crystal  space group  functional  remark  result
AlInO  R-3m, No. 166  r2SCAN  -  net magnetization 0.00 μ_B/atom
GeO5Ti2  Imma, No. 74  r²SCAN+U  -  E_f -2.79 eV/atom
cesium orthotitanate  P-421c, No. 114  r²SCAN+U  -  ρ_calc 4.61 g cm⁻³
Cu2O5Sn2  P1, No. 1  r²SCAN+rVV10  the magnetic order is undecided  net magnetization 0.01 μ_B/atom